Simulation summary

We ran DD-PBE0 on HSE06 geometries on the germanium–carbon complex (GeAl–CN) in 2H-AlN (charge -1, spin 1/2, about Cs symmetry, nucleus: Ge with 1 C at 1.91 Å and 3 N at 2.02 to 2.05 Å, part of the defect and with the most spin) (remark: this charge is never the stable one) and found that its ⁷³Ge quadrupolar coupling constant is 92.2 MHz and its N↑ − N↓ in the atom's Voronoi cell is 0.285 electrons.
We ran PBEsol on the band of the rock of CH3 bonded to N (the 2nd highest in wavenumber of 3 such; 2 modes per cell) at the reacting site before the step N-Hf(NH2)(NMe2)2* + NH3 → N-Hf(NH2)2(NMe2)* + HNMe2 (earlier: Hf(NMe2)4 binds at N-H and loses NMe2 as HNMe2, then NH3 replaces the grafted group's NMe2 with NH2, releasing HNMe2) on β-phase Si₃N₄ (0001) surface with areal densities of 6.0 NH₂/nm² and 6.0 NH/nm² (1.5 nm² cell) (remark: not checked against measurements; rough, from few k-points) and found that its integrated IR absorption intensity per cell, summed over both in-plane polarisations is 11 km/mol.
We ran rev-vdW-DF2 on substitutional I on one Sc site 2.6 Å below the Sc-terminated ScSi(010) surface (axes c < a < b) and found that its I height above the topmost atoms of the clean surface is -3.26 Å, its off-site displacement of I is 0.63 Å, its nearest-neighbor I–Si distance is 2.57 Å, its nearest-neighbor I–Sc distance is 3.05 Å, its AIM atomic charge q_I is -0.62 e and its max. host atom displacement is 0.44 Å.
When hydrogen at an interstitial site (Hᵢ) in zinc blende GaSb (charge +1, atom: Sb with 1 H at 1.76 Å and 3 Ga at 2.67 Å, 1.8 Å from the defect) is calculated with r²SCAN ΔSCF (remark: such values missed their lab check, which had only other elements; one k-point can split like atoms by about 0.3 eV), the initial-state Sb 3d binding-energy shift with respect to the pristine crystal is 0.77 eV.